Q: What does r²SCAN+rVV10 give for C12H16ClN5O2S [P-1, #2]?
A: The average electron effective mass is 47.00 m_0.

Q: What does r2SCAN give for Ag(AsF6)F [Pnma, #62]?
A: The average electron effective mass is 1.90 m_0.

Q: What does r²SCAN+rVV10 give for Fr2GeCl4 [I4/mmm]?
A: The average electron effective mass is 0.34 m_0.

Task: estimate the r²SCAN+U result for K3HgNi2F9 [P-3m1, #164].
Answer: average electron effective mass 0.74 m_0